Computed values

crystal  case  theory  remark  V contribution to the conduction band minimum [%]  Ec(minority spin) − Ec(majority spin) [eV]
vanadium-doped germanium (Fd-3m) with a substitutional dopant concentration of 3.4×10²⁰ cm⁻³ (0.781 at.%)  neutral dopants in a periodic supercell, undoped r2SCAN lattice parameters, without SOC, CBM taken at L  LAK on r2SCAN geometries  not checked against measurements  0.2  0.005